Computed values

compound, space group, case, functional, remark, result
amorphous-SiO₂/β-Ga₂O₃(001) stack, -, mean line of the regular O atoms inside the amorphous SiO2 in a stack, HSE06 ΔSCF, one small model of the interface; includes this model's interface dipole, O 1s binding energy shift with respect to the average peak position within the β-Ga₂O₃ 0.85 eV
"aqueous oxidation of the Ge-Ge bond of Ge(OH)2-Ge on an edge of a ten-atom cage cut from germanium and capped with H, as on a (100) face (a cluster model of germanium) by H2O2", -, "3 additional explicit water molecules, 1 M etchant, stepwise oxidation, alternative to the lowest pathway found", r2SCAN-D4/SMD//B3LYP-D4, this method missed its lab check; ωB97M-V's barriers for Ge and SiGe are far above those from measured etch rates, "overall free-energy barrier ΔG‡ (25 °C, largest climb from the reactants or any earlier minimum) 82.6 kJ mol⁻¹"
4H-SiC(000-1) with a single hydrogen atom chemisorbed on each first-layer C atom, -, "etch step (*Si)3CH + HF(g) → (*Si)3CF + H2(g) (HF replacing H), 0.98 nm² surface cell", r2SCAN+rVV10, on the hexagonally stacked one of this polytype's two terraces, C-F distance at the transition state (a bond that the reaction forms) 2.30 Å; H-H distance at the transition state (a bond that the reaction forms) 0.89 Å; fluorine–hydrogen separation in the transition state for the bond that breaks 1.27 angstrom; carbon–hydrogen separation in the transition state for the bond that breaks 2.23 angstrom; TS imaginary frequency (lower bound) 1168 cm-1
amorphous indium gallium zinc oxide with an atomic ratio of In:Ga:Zn = 2:3:1, -, "O atom (bonded to 2 In and 1 Ga; to 1 In and 2 Ga without the defect; 2.04 Å from the defect) at an O vacancy (charge +2; the missing O was bonded to 4 In; nearest metals In at 2.0 Å, In at 2.3 Å, In at 2.3 Å, In at 2.4 Å and Ga at 3.8 Å)", HSE06 on r2SCAN geometries, such values missed their lab check; a learned potential made the glass; includes a lasting rearrangement of the glass, ¹⁷O QCC (C_Q) 4.57 MHz
zinc blende Al0.67Sc0.33N with Zn on 2.08% of the cation sites and Ti on 2.08% of the cation sites, -, "stress-free, one quasi-random Al30Sc16TiZnN48 cell", r2SCAN+rVV10, -, cell volume normalized per cation site 23.39 Å³
2H-aluminum nitride, -, "C_{Al} defect, spin magnetic moments of 1 and 0 μB in charge states +2 and +1, respectively", HISS, such values missed their lab check, "E_rel (q = +1, from the q = +2 geometry) 1.42 eV"
α-alumina, R-3c, "Hf_{Al}–Oᵢ complex, charge +2, spin 1/2, about C1 symmetry, nucleus: Al with 6 O at 1.75 to 1.93 Å, 1.78 Å from the atom with the most spin", DD-PBE0 on HSE06 geometries, -, quadrupole coupling constant CQ(²⁷Al) -10.5 MHz; net unpaired spin inside the atomic Voronoi polyhedron -0.009 electrons
elementary step NH₃* → NH₂* + H* on EtCp-covered Rh(211) (1.7 EtCp nm⁻²), -, surface cell area 1.78 nm², optB88-vdW//rev-vdW-DF2, the same calculation in rev-vdW-DF2 missed its lab check on clean surfaces' barriers; any barrier to entering the layer is left out, "Ea,app (from the gas-phase reactant) 0.02 eV"
Janus monolayer SiGeS₂ of SnS type with Si–S in the top sublayer and Ge–S in the bottom sublayer, -, structural relaxation initialized in a polar state, r2SCAN+rVV10, not checked against measurements; the polarization's branch is taken from another method; another form is lower than the polar one, in-plane component of the 2D polarization 604 pC/m; mean effective charge of a metal cation over its polar off-centre shift 3.9 e
amorphous indium gallium zinc oxide with an atomic ratio of In:Ga:Zn = 10:1:1, -, "O atom (bonded to 3 In; 1.79 Å from the defect) at interstitial H (charge +1; as a hydroxyl; nearest metals In at 2.4 Å, In at 2.6 Å, In at 2.7 Å, In at 2.8 Å and In at 3.1 Å)", HSE06 on r2SCAN geometries, such values missed their lab check; a learned potential made the glass, ¹⁷O QCC (C_Q) 3.99 MHz
amorphous In-Ga-O with In:Ga = 1:1, -, "O atom (bonded to 1 In and 2 Ga; 3.58 Å from the defect) at an O vacancy holding two H (charge +2; as one H on metal and a hydroxyl; the missing O was bonded to 3 In and 1 Ga; nearest metals In at 2.0 Å, In at 2.2 Å, Ga at 2.4 Å, In at 2.8 Å and In at 3.8 Å)", r2SCAN, "not checked against measurements; a learned potential made the glass; without the cell's charged background, about 0.2 eV higher per unit of positive charge; with the core hole its sign may differ", "initial-state contribution to the O 1s binding energy shift from the average over O atoms in the defect-free film 0.13 eV; ΔEB(O 1s, initial state) with respect to the same site in the defect-free cell 0.38 eV"
In₂O₃ in the amorphous state, -, "O atom (bonded to 4 In at 2.17 to 2.19 Å), melt-quench model no. 7, without defects", r2SCAN with semicore states, "such values missed their lab check; a learned potential made the glass; the sign means little, as η is near 1", ¹⁷O QCC (C_Q) 1.12 MHz
InGaZnO₄ in a low-density amorphous state at 5.24 g/cm³, -, "O atom (bonded to 3 In and 1 Zn; 2.74 Å from the defect) at an O vacancy with one H 2.5 Å away (charge -1; as H on metal; the missing O was bonded to 2 In and 2 Zn; the metals nearest to the vacant site are In at 1.7 Å, Zn at 1.8 Å, In at 2.1 Å, Zn at 2.3 Å and Ga at 3.4 Å)", r2SCAN, "not checked against measurements; a learned potential made the glass; it may ionize in a larger cell; metals trap two of the electrons, and in HSE06 such forms are almost never as stable as charge +1; without the cell's charged background, about 0.2 eV higher per unit of positive charge; with the core hole its sign may differ", "initial-state contribution to the O 1s binding energy shift from the average over O atoms in the defect-free film -0.16 eV; ΔEB(O 1s, initial state) with respect to the same site in the defect-free cell 0.00 eV"
amorphous indium gallium zinc oxide with an atomic ratio of In:Ga:Zn = 2:1:1, -, "O atom (bonded to 2 In and 1 Zn; 3.95 Å from the defect) at an O vacancy with one H 3.7 Å away (charge -1; as H on metal; the missing O was bonded to 1 In, 1 Ga and 1 Zn; the metals nearest to the vacant site are In at 2.2 Å, In at 2.6 Å, Ga at 3.3 Å, Zn at 3.6 Å and Ga at 3.8 Å)", r2SCAN, "such values missed their lab check; a learned potential made the glass; it may ionize in a larger cell; metals trap two of the electrons, and in HSE06 such forms are almost never as stable as charge +1; includes a lasting rearrangement of the glass", ¹⁷O QCC (C_Q) 4.95 MHz; electric field gradient asymmetry parameter 0.38
"TaF₅/monoclinic HfO₂(-111) adsorption system, bare surface", -, "coverage 0.76 per nm², reacted: split into TaF4 (on Hf and O) and F (on Hf), 1 Ta-F bond opened", HSE06-D3//r2SCAN+rVV10, "not checked against measurements; counts from the monomer, though the vapour can be largely dimers; other products may be lower", adsorption energy of the reacted state relative to the gas-phase molecule (negative if exothermic) -4.07 eV
bare MgO(100), -, "F atom (bonded to C; F-C 1.32 Å; one of 2 alike) of intact adsorbed hexafluoroacetylacetone (enol), coverage 0.71 per nm²", PBEsol ΔSCF on r2SCAN+rVV10 geometries, "its lab check passed, but had no case like this; at best metastable, as a reacted form is lower; a bond of the surface opens", BE(F 1s) relative to E_vac of the surface prior to adsorption (single-line experimental calibration) 693.04 eV